Computed values

r2SCAN+D3(BJ) predicts that Rh_Si in wurtzite-derived beryllium silicon nitride (1 out of 8) has a total spin moment per cell of 1 μB and a max. atomic spin moment ms of 0.434 μB. TM predicts that H_i^{0} in ordered Sn0.25Ge0.375Si0.375 (Amm2, No. 38) (supercell of 32 atoms) (remark: doubtful) has a total spin moment per cell of 0.334 μB and a max. atomic spin moment ms of 0.054 μB.